Task: estimate the RPBE//rev-vdW-DF2 result for the reaction SiH3N(CH3)2* → N(CH3)2* + SiH3* on Si-terminated C54-TiSi2(111) precovered with 3.9 (Cp) per nm² (slab cell with a surface area of 1.82 nm²) (remark: it may split as it lands; the layer has a lower arrangement that the search missed; the surface itself rearranges; the layer rearranges into a higher form than its reference, and a lower one may exist; getting through the layer probably has a higher barrier; the reactant is unbound in this method, so this means little).
Answer: activation barrier relative to the adsorbed reactant 1.94 eV

Task: estimate the DFT-r2SCAN result for the C-H pair (interstitial C and interstitial H) in RuAl (Pm-3m) (CsCl type structure, 108-site supercell, 3.72 Å apart, sharing no host neighbours, C beside 2 Al and 4 Ru, H beside 2 Ru and 2 Al) (remark: not checked against measurements).
Answer: binding energy (positive for attraction) 0.010 eV

Q: What does DFT-r2SCAN give for the Mg-decorated Mo(110)–bcc Ta(110) coincidence interface (one solute per 0.63 nm² of interface, lattice-matched at 9:8 surface cells with a 19.5° twist, mismatch strain of 1.1% and 1.1% taken up by Ta) (remark: not checked against measurements; an idealized interface, with no sites tried inside the Ta; an atom of the conductor has entered the other material)?
A: The lowest segregation energy, referenced to a substitutional site in bulk Mo (negative values favour segregation) is 0.14 eV.

Q: What does r2SCAN+rVV10 give for a surface Zr atom (bonded to 6 O, and to Cl of the adsorbate; 1.6 Å below the adsorbate-free surface's top heavy atom; one of 2 alike) beside the adsorbed product of the step O-H* + BCl3 → O-BCl2* + HCl on hydroxylated monoclinic ZrO2(-111), with 4.5 bridging OH per nm² (coverage 0.75 per nm²) (remark: the product may have lower forms)?
A: The length of the shortest zirconium–oxygen bond is 2.01 Å, the longest Zr-O bond distance is 2.30 Å and the r(Zr_surf–Cl_ads) is 2.85 Å.

Task: estimate the r2SCAN+rVV10 on rescaled rev-vdW-DF2 geometries result for substitutional Ir at a lattice site 2.2 Å below the stepped Rh(211) surface (remark: the same calculation in rev-vdW-DF2 missed its lab check on pure metals; the slab may have a lower magnetic state).
Answer: substitution energy E_sub (Ir on the Rh site, elemental solid reference states) -0.07 eV and E_seg (vs. equivalent site 4.5 Å deep, negative when this site is preferred) 0.01 eV

Q: What does PBEsol on r2SCAN geometries give for vanadium diffusion via vacancies in TaN (P-62m) (Ta-site substitutional–vacancy pair, vacancy also on the Ta site) (remark: not checked against measurements; may not be converged with the cell's size)?
A: The Eb(solute–vacancy), with Eb > 0 for attraction is -0.01 eV.

Task: estimate the LAK + Landauer transport result for the Σ11 (113)[1-10] symmetric tilt grain boundary in L1₂ Al3Sc with W at the Al site (0.9 solute atoms/nm²) (remark: the same calculation in r2SCAN missed its lab check on pure metals' clean boundaries; may not be converged).
Answer: change in specific resistance relative to the clean grain boundary -0.11 fΩ m², areal resistance 1.67 fΩ m², mean electron reflection probability 48.8 % and Landauer conductance per unit area 0.2922 ×10¹⁵ S/m²

Task: estimate the RPBE result for Mg at the Σ13 (431)[-111] symmetric tilt grain boundary in bcc Mo (0.99 solute atoms per nm²) (remark: the same calculation in r2SCAN missed its lab check).
Answer: E_seg at the most stable site (reference: most stable site in bulk Mo, negative = bound) -0.44 eV

Task: estimate the LAK ΔSCF on r2SCAN geometries result for an O atom (neighbours Ga at 1.83 Å (which has 5 O), Ga at 1.93 Å (6 O), Zn at 2.10 Å (4 O), Ga at 2.12 Å (5 O); 3.88 Å from the defect) at an O vacancy (charge +2; the missing O was bonded to 1 In, 1 Ga and 1 Zn; nearest metals Zn at 2.2 Å, In at 2.4 Å, Ga at 2.7 Å, Ga at 3.2 Å and Ga at 3.8 Å) in amorphous In-Ga-Zn-O (In:Ga:Zn = 1:4:1) (remark: not checked against measurements; a learned potential made the glass; without the cell's charged background, about 0.2 eV higher per unit of positive charge).
Answer: O 1s core-level binding energy shift relative to the O average in the defect-free film 0.67 eV

Task: estimate the RPBE//r2SCAN+rVV10 result for fluorinated MgO(111), with 13.1 bridging F per nm², after adsorbing 8.7 HF per nm² (0.92 nm² cell) (remark: a rebuilt layer, which a real surface needn't reach).
Answer: E_vac(modified) − E_vac(unmodified), each relative to the potential deep in the slab -1.32 eV

Task: estimate the RPBE on rescaled r2SCAN geometries result for bromine trapped by the nitrogen vacancy in ZrN (Fm-3m) (Br coordination: 6 Zr + 12 N, incl. E_f of the N vacancy, μ_Br from Br2(g), μ_N from elemental N) (remark: not checked against measurements).
Answer: energy of solution ΔE_sol (ZPE not included) 6.02 eV and impurity solution energy after r2SCAN zero-point correction 6.06 eV

Task: estimate the DD-PBE0 on HSE06 geometries result for the O self-interstitial next to a Hf atom occupying a Si lattice site in α-quartz SiO2 (P3221) (charge +2, spin 1, about C1 symmetry, nucleus: Hf with 6 O at 1.89 to 2.62 Å, part of the defect, 3.44 Å from the atom with the most spin) (remark: the isotropic part lacks core polarization).
Answer: isotropic hyperfine coupling constant of ¹⁷⁷Hf -0.51 MHz and dipolar ¹⁷⁷Hf hyperfine coupling constant T (A∥ = a_iso + 2T) 0.05 MHz